Calculated properties

LaBi2ScO6 [Pc] by r2SCAN+rVV10 → volume 15 Å³ per atom
Cr2TcO6 [P4_2/mnm] by r2SCAN+U → volume 10 Å³ per atom
Hf2GeO2 [I4/mmm] by r2SCAN → volume 14 Å³ per atom
LaCrCoSi2 [P4/nmm], double counting: fixed, bands: r2scan, kelvin: 600 by r2SCAN+DMFT at 600 K with a fixed double counting → magnetic ions' share of the states at the poorer edge of the gap by DMFT, taken as 0 if there is no gap or a wide band sets it 0.00 %
Cu2SiO3 [C2] by r2SCAN → density 4.29 g/cm³, cohesive energy 5.22 eV/atom
AlGeSe [P63mc], (11-23) surface by r2SCAN+rVV10 (remark: may be polar) → surface energy 0.9 J/m²
MgScTi3V3N8 [R-3m] by r2SCAN → volume 10 Å³ per atom
LiZn3PN4 [P-43m] by r2SCAN → bulk modulus 187 GPa
HoCrO4 [I41/a], double counting: following, kelvin: 600 by PBEsol+DMFT at 600 K, paramagnetic (remark: 4f levels left out; 4f moments left out) → gap of the paramagnet by DMFT 0.0 eV, mass enhancement by DMFT 2.50, electronic heat capacity coefficient γ by DMFT, per formula unit 30.4 mJ/(mol K²), paramagnet's largest lasting local moment along one axis by DMFT 1.00 μB, largest instantaneous local moment along one axis by DMFT 1.80 μB
IrO(AsO4) [P2_12_12_1] by r2SCAN+rVV10 → energy of formation -0.9 eV per atom
NiPd5Tl2H2 [P4/mmm], double counting: fixed, bands: r2scan, kelvin: 600 by r2SCAN+DMFT at 600 K with a fixed double counting, paramagnetic → paramagnet's gap by DMFT 0.0 eV, mass enhancement by DMFT 1.37, electronic heat capacity coefficient γ by DMFT, per formula unit 4.4 mJ/(mol K²), paramagnet's largest lasting local moment along one axis by DMFT 0.11 μB, largest instantaneous local moment along one axis by DMFT 0.97 μB
V3PdSb4 [Cmcm] by r2SCAN → volume 21 Å³ per atom
Ag2Ir2O5 [P2/m] by r2SCAN (remark: the magnetic order is undecided) → largest atomic moment 0.06 μB, magnetisation 0.01 T, size of the spin polarisation at Fermi level 6 %, lead of parallel spins over the best other order 0.0 meV per magnetic atom
Co2(CN2)N [P-4m2] by r2SCAN → net moment 0.0 μB per atom
NaCl-type lithium bromide by HSE06 → theoretical band gap 6.3 eV [observed: band gap = 7.6 eV (NaCl structure)]
Ti3Ta2N4 [P-3m1] by r2SCAN → volume 11 Å³ per atom
CuZr2S4 [Fd-3m], reaction: anode_Li by the RPA on a reaction (on r2SCAN's orbitals) → mean voltage with Li down to 0.05 V by the RPA 1.08 V
BaRuF5 [P2_12_12_1], gap: HSE06, wavelength: 589, thickness: 500 by r2SCAN with independent particles and HSE06's gap, where absorption reaches 1 per μm (remark: by direct transitions alone, 0.09 eV above the indirect gap) → photon energy at which absorption reaches 1 per μm 2.71 eV
NiPd2O3 [R-3m] by r2SCAN+U → net moment 0.0 μB per atom
CuNi2CrO6 [P2_1/m] by r2SCAN+U → volume 11 Å³ per atom
BiFe2SbO6 [Cmc2_1] by r2SCAN+U → energy of formation -1.5 eV per atom
Ti2Ta4VCr11 [P-3m1] by r2SCAN → net moment 0.0 μB per atom
lithium astatide [P6_3/mmc] by r2SCAN+rVV10 → energy of formation -1.1 eV per atom
TaW2Ge [Ama2] by r2SCAN → net moment 0.0 μB per atom